DFT results

Br-exchanged Ge(100)-(2×1):H (one H per dimer atom) with 1.6 H per nm² converted to Br, removal of one surface atom as GeBr(g), surface unit cell of 1.28 nm²
functional: r²SCAN+rVV10
remark: not checked against measurements; an upper bound
removal energy of the most easily removed site found, with surface species providing any ligands: 5.16 eV